Computed values

When SiH(NMe2)3 adsorbed on fluorinated anatase TiO2(101), with 5.2 terminal F and 5.2 bridging F per nm² (coverage 0.86 per nm², reacted: SiC6H19N3F (with F from the surface, unbound), 1 Si-H bond opened and 1 N-H bond formed) is calculated with rev-vdW-DF2//r²SCAN+rVV10 (remark: not checked against measurements; electrons probably enter the slab's conduction band, so it's sensitive to the cell and method; other products may be lower), the adsorption energy with surface reaction, referenced to the gas-phase molecule (exothermic negative) is -2.61 eV.

When the aqueous-phase reaction between NH₂OH and SiH(OH)₃ forming Si(OH)₃(ONH₂) and H₂ (1 M undissociated species in pure water, implicit solvent only) is calculated with ωB97M-V/SMD//B3LYP-D4 (remark: checked against only a few measurements), the Gibbs free energy of reaction at 25 °C is -74.4 kJ mol⁻¹ and the electronic energy difference ΔEel (products minus reactants) is -73.5 kJ mol⁻¹.

When the B-Sc pair (B_Si–Sc_Si) in 4H-SiC (4H polytype, charge -1, Cs symmetry, local vibrational mode: the 3rd highest of 4, in a phonon gap) is calculated with r²SCAN, the kinetic energy fraction of the mode localized on the larger contributor of the 2 C neighbors at 1.74 Å from the defect B is 0.38, the squared amplitude of the normalised mass-weighted eigenvector on a C atom 1.74 Å from the defect B, smaller of 2 such values is 0.22 and the mode kinetic energy fraction on the defect B is 0.18.

We ran RPBE on r²SCAN geometries on one impact of a neutral 50 eV Ar atom on α-cristobalite SiO₂(101) bearing 4.9 single silanol groups per nm² (incident along the normal, aimed at a point 0.1 Å from the highest Si atom, on a line that passes 0.87 Å from O at the top and 1.68 Å from H 0.1 Å above the top, slab at 0 K, at the moment of the greatest force on the projectile) (remark: not checked against measurements; one trajectory, not a mean) and found that its system potential energy measured from that of the unperturbed target and the free projectile is 17.19 eV.

We ran LAK on r²SCAN geometries on rutile GeO2 (P42/mnm) with Ce on 4.17% of the Ge sites (1.5×10²¹ cm⁻³) (periodic array of neutral dopants, at the undoped r2SCAN lattice, site symmetry mmm, no spin-orbit coupling) (remark: not checked against measurements; another form is close in energy, and other methods may prefer it) and found that its mean energy of the Ce f level in the conduction band (above the valence band edge) is 3.59 eV, its bottom of the Ce f level in the conduction band (above the valence band edge) is 3.41 eV, its top of the Ce f level in the conduction band (above the valence band edge) is 3.72 eV, its filling of the Ce f level in the conduction band is 0.0 % and its share on Ce of the Ce f level in the conduction band is 89 %.

When the aqueous reaction SiF3(OSiF3) + H3PO4 → SiF3(OP(O)(OH)2) + SiF3(OH) (undissociated molecules at 1 mol/L in pure water, no explicit solvent) is calculated with r²SCAN-D4/SMD//B3LYP-D4 (remark: checked against only a few measurements), the Gibbs free energy of reaction at 25 °C is 10.1 kJ mol⁻¹.

We ran HSE06 ΔSCF on r²SCAN geometries on the Ge-Mg pair (Ge_In–Mg_In) in bixbyite In₂O₃ (charge 0, on the In site with 6 O at 2.18 Å and the In site with 6 O at 2.13 to 2.23 Å, atom: O with 1 Ge at 1.91 Å, 2 In at 2.17 to 2.23 Å and 1 Mg at 2.38 Å, 1.9 Å from the defect) (remark: such values missed their lab check) and found that its O 1s BE shift vs. pristine crystal is -0.04 eV.

We ran HSE06 on r²SCAN geometries on ZnO (P63mc) with P on 6.25% of the Zn sites (2.6×10²¹ cm⁻³) (periodic array of neutral dopants, at the undoped r2SCAN lattice, site symmetry m, no spin-orbit coupling) (remark: not checked against measurements; the valence band edge is ill-defined) and found that its doping shift ΔEv of the lowest-energy component of the split VB edge is -0.032 eV, its share of the valence-band-edge spectral weight in the lowest split level is 43 %, its valence band edge shift due to doping (second split component from the bottom) is 0.095 eV and its spectral weight carried by the second-lowest component of the split valence band maximum is 14 %.

When a freestanding (010)-oriented Hf₀.₅Zr₀.₅O₂ thin film 6 cation layers thick, cut from the ferroelectric orthorhombic Pca2_1 phase (polar axis c, Hf and Zr in alternate planes, 2×1 cell, bare, doped with 1 Si for Hf per 53 Å² cell, dopants in the outermost cation layer) is calculated with r²SCAN+rVV10 (remark: not checked against measurements), the Si dopant formation energy with α-cristobalite as the source and m-HfO₂ as the sink is -0.261 eV per Si and the vacuum-level step change ΔΔE_vac (doped minus undoped, dopant side minus opposite side) is -0.17 eV.

We ran PBEsol ΔSCF on r²SCAN+rVV10 geometries on a Cl atom (bonded to Ti of the surface; Cl-surface Ti 2.31 Å; one of 2 alike) of reacted GeCl4 (split into Ge (on Si) and 4 × Cl (on Ti)) on clean (001)-oriented C54 TiSi₂ surface (adsorbed at a surface density of 0.64 × 10¹⁴ per cm²) (remark: not checked against measurements; the thin slab distorts; the surface is metastable, as it has a lower form; other products may be lower) and found that its Cl 2p3/2 BE shift (after adding the work function of the surface without adsorbates, reference: Cl attached to Ge in GeCl₄ vapor) is -4.30 eV.

We ran DD-r²SCAN on interstitial Ga in zinc-blende GaP (space group F-43m) (net spin 0 μB at charge +1 and 1 μB at charge 0) (remark: one charge is never the lowest (negative U); one vibration describes it poorly; from an extrapolated curve; such values missed their lab check) and found that its Huang–Rhys factor in charge state 0, starting from the geometry of charge state +1 is 60.

We ran r²SCAN on Ru_i in amorphous Y₂O₃ (net charge +3, mean of per-cell minimum-energy sites) (remark: this method missed its lab check; a learned potential made the glass) and found that its first-neighbour distance of the Ru atom is 1.88 angstrom.

When the reaction O(g) → O(surface) on O/Cl:Ge(100)-(2×1) (one Cl on every dimer atom, 18.8 O nm⁻²) (1.28 nm² surface cell) is calculated with rev-vdW-DF2//r²SCAN+rVV10 (remark: r2SCAN+rVV10 missed its lab check on metals; a rebuilt layer, which a real surface needn't reach), the average reaction energy from zero to this coverage is -5.47 eV.

We ran r²SCAN+rVV10 on rev-vdW-DF2 geometries on an ordered monolayer of the alkyne C10H18 (R-C≡CH → RCC* + ½ H2, R = octyl) on bare Ta(110) (3.72 molecules per nm², 2 per cell) (remark: not checked against measurements) and found that its reaction energy per molecule relative to the uncoated surface and gas-phase molecules (negative = favorable) is -5.03 eV and its work function of the unfunctionalized surface is 5.01 eV.

When an O atom (bonded to 1 Ga and 3 Zn; to 4 Zn without the defect; 3.03 Å from the defect) at an O vacancy (charge +2; the missing O was bonded to 2 Ga and 1 Zn; nearest metals Zn at 2.5 Å, Ga at 2.9 Å, Ga at 2.9 Å, Zn at 2.9 Å and Ga at 3.1 Å) in amorphous Ga-Zn oxide (Ga:Zn = 1:1) is calculated with LAK on r²SCAN geometries (remark: such values missed their lab check; a learned potential made the glass; includes a lasting rearrangement of the glass), the oxygen-17 quadrupolar coupling C_Q is 3.23 MHz.

We ran PBEsol on the band of the antisymmetric La-O stretch of OH bonded to three La (mixed with the bend of OH bonded to three La; one mode per cell) at the reacting site before the step O-H* + SiMe3(NMe2) → O-SiMe3* + HNMe2 on hydroxylated hexagonal La2O3(0001), with 10.0 OH per nm² (1.2 nm² cell) (remark: such values missed their lab check in r2SCAN+rVV10; one of several forms of this termination; less sure, as it couples to atoms that were held) and found that its wave number (harmonic) is 399 1/cm.

When ruthenium as a solute on the (110) face of W (space group #229) ((5 4 -1) vicinal slab, no reconstruction, steps ∥ [1-11], terraces 11.6 Å across, 1 step-bound Ru adatom/8.2 Å of step) is calculated with PBEsol, the Ru magnetic moment is 0.0 Bohr magnetons.

We ran harmonic transition-state theory on rev-vdW-DF2 on the surface reaction CH₃OH(ads) + O(ads) → CH₃O(ads) + OH(ads) on Ru(0001) bearing 9.8 preadsorbed O per nm² (surface cell area 1.02 nm²) (remark: this method missed its lab check on clean surfaces' barriers) and found that its log10 of the site-normalized forward rate constant in s⁻¹ at unit coverages, 200 °C is 9.9, its log10 of the site-normalized forward rate constant in s⁻¹ at unit coverages, 300 °C is 10.4, its log10 of the site-normalized forward rate constant in s⁻¹ at unit coverages, 400 °C is 10.7 and its log₁₀(k_−1/s⁻¹), reverse step, per site with θ = 1 for each reacting adsorbate, T = 300 °C is 11.9.

We ran DD-PBE0 on HSE06 geometries on Al on Y's site next to Zr on Y's site in cubic Y2O3 (space group Ia-3) (charge 0, spin 1/2, on the Y site with 6 O at a mean 2.28 Å and the Y site with 6 O at a mean 2.28 Å, about C1 symmetry, nucleus: Y with 6 O at 2.24 to 2.39 Å, 3.84 Å from the atom with the most spin) and found that its atomic spin population (Voronoi partitioning) is 0.115 electrons.

When an O atom (neighbours Zn at 2.02 Å (which has 5 O), In at 2.10 Å (5 O), In at 2.23 Å (6 O)) in In-Ga-Zn oxide (amorphous, 2:1:3 metal atomic ratio) (no defects, quench #4, broadening = 1 eV, energy calibrated to expt. ZnO peak) is calculated with r²SCAN with half a core hole (remark: not checked against measurements; a learned potential made the glass), the O K-edge absorption cross section at the 1st of 4 peaks is 0.97 Mb, the σ_peak (O K-edge, 2nd of 4 peaks) is 0.91 Mb, the O K-edge absorption cross section at the 3rd of 4 peaks is 0.92 Mb and the σ_abs at the 4th of 4 O K-edge maxima is 0.39 Mb.

We ran LAK on r²SCAN geometries on an O atom (bonded to 1 In, 1 Ga and 1 Zn; 3.69 Å from the defect) at an O vacancy (charge 0; the missing O was bonded to 1 In, 1 Ga and 1 Zn; nearest metals Ga at 1.5 Å, In at 1.8 Å, Zn at 2.5 Å, Ga at 3.3 Å and Ga at 3.5 Å) in amorphous In-Ga-Zn oxide (In:Ga:Zn = 1:4:1) (remark: such values missed their lab check; a learned potential made the glass) and found that its oxygen-17 quadrupolar coupling C_Q is 4.72 MHz.

When vacancy-mediated migration of Mo in NbSi₂ (space group #180) (occupying the Nb lattice site, associated with a missing Nb atom) is calculated with optB86b-vdW on r²SCAN geometries (remark: not checked against measurements), the vacancy–solute binding energy, positive for attraction is 0.19 eV.

When the HF-assisted H₂O₂ oxidation of the Si-Si bond of the Si model cluster SiH(SiH₃)(OH)-SiH₃ in aqueous solution (cluster + 3 explicit waters, 1 mol dm⁻³ etchant as a preassociated complex, competing non-lowest path, multistep oxidation) is calculated with r²SCAN-D4/SMD//B3LYP-D4 (remark: this method missed its lab check), the activation free energy at 25 °C (largest rise from the reactants or any earlier minimum) is 58.1 kJ mol⁻¹.

We ran rev-vdW-DF2 on the band of the antisymmetric Si-C stretch of CH3 bonded to Si (mixed with the rock of CH3 bonded to Si; one mode per cell) at the reacting site after the step SiMe3(NMe2) → SiMe3* + NMe2* on bare Cu(110) surface (cell area 1.1 nm²) (remark: such values missed their lab check in r2SCAN+rVV10; the product may have lower forms) and found that its wave number (harmonic) is 654 1/cm.

When a bilayer of GaSe-type GaInS2 (S-Ga-In-S from the bottom) on GaSe-type GaInS2 (S-In-Ga-S from the bottom) with its upper layer shifted 5/12 of the cell's long diagonal from AbbA AbbA stacking (sites lettered from the bottom, anions in capitals, AbbA BccB is at 1/3) is calculated with r²SCAN+rVV10 (remark: not checked against measurements), the total energy relative to the AbbA BccB-stacked bilayer is 9.65 meV per unit cell, the interlayer spacing d (between the facing atomic planes) is 3.196 angstrom and the Δφ (electrostatic potential in vacuum, above minus below) is -0.2 mV.

We ran LC-ωPBE-D3(BJ)/SMD//B3LYP-D4 on water attack on cluster-modeled GaAs (Ga(OH)₂(H₂O)-AsH₂) with Ga-As bond rupture in aqueous solution (hydrolysis in pure H₂O, 4 explicit waters in addition to the reactants) (remark: this method missed its lab check; includes the metal's uptake of water; the metal may hold too few waters) and found that its free energy ΔG of the uncleaved intermediate (no group other than water added to the metal) measured from the separate reactants at 25 °C is 14.3 kJ mol⁻¹.

We ran r²SCAN on Pca2₁ Hf₀.₅Zr₀.₅O₂ with 12.5% Ti on the cation sites (Hf₁₄Zr₁₄Ti₄O₆₄ SQS (one configuration), (001) film strained biaxially by -2%, collective polarization reversal, anions crossing the cation planes, Pbcm-mediated) (remark: not checked against measurements) and found that its ferroelectric switching barrier is 112.1 meV per formula unit, its energy of the switched state relative to the initial state, with the dopant sites unchanged is 0.6 meV per formula unit and its spontaneous polarization Ps (half the switched charge along c) is 67.0 μC cm⁻².

We ran a mean-field microkinetic model on optB88-vdW//rev-vdW-DF2 (worse than guessing on published processes) on thermal ALD of CuAl2 on Al/Cu-terminated θ-CuAl2(101) from [Cu(Me-amd)]2, then Al(CH3)3, then H2 (doses: 10 Pa for 2 s then 100 Pa for 10 s then 100 Pa for 10 s, with 5 s purges, Me-amd: N,N'-dimethylacetamidinate) (remark: this model missed its lab check; growth from the precursor alone may be false; the precursor already loosens a ligand as it lands; the model has no sink for the precursor's carbon, so any that stays limits growth; saturation is unsure, as dense layers rebuild the surface; self-limited growth, off the film's composition, with solid C favoured; the amount may depend on the film's assumed reach; growth that counts as self-limited may still rise with the dose; the cycles swing, perhaps falsely, and their mean is taken) and found that its net Al atom uptake per ALD cycle at 300 °C is 0.54 atoms/nm² and its net Cu atom uptake per ALD cycle at 300 °C is 2.3 atoms/nm².

We ran HSE06 on r²SCAN geometries on an extra Rh atom in amorphous SiO2 with one OH group to six Si (mean over cells' lowest sites) (remark: not checked against measurements; the glass is a bond-switching model; inside a band) and found that its (+2/+3) thermodynamic transition level above the valence band edge is -0.51 eV.

When iodine trapped by the rhodium vacancy in RhSi (space group #62) (5 Rh and 5 Si around I, one Si hop giving V_Si + Si_Rh, vacancy E_f included, I uptake from HI with H₂ evolution, removed Rh relative to its elemental phase) is calculated with r²SCAN (remark: not checked against measurements), the dissolution energy neglecting zero-point vibrations is 6.27 eV and the dissolution energy including zero-point vibrational energy is 6.30 eV.

When Te replacing O in monoclinic HfO₂ (charge -1, spin 1/2, on the O site with 3 Hf at a mean 2.08 Å, about C1 symmetry, nucleus: Hf with 7 O at 2.04 to 2.28 Å, 3.03 Å from the atom with the most spin) is calculated with DD-PBE0 on HSE06 geometries, the atomic spin population (Voronoi partitioning) is 0.172 electrons.

When the bimolecular gas-phase exchange WH₃Br₂ + AlH₃ → WH₄Br + AlH₂Br is calculated with r²SCAN-D4//ωB97X-D3(BJ) (remark: not checked against measurements; strong spin-orbit coupling is left out), the ΔH_rxn at 298 K is -3.7 kJ mol⁻¹.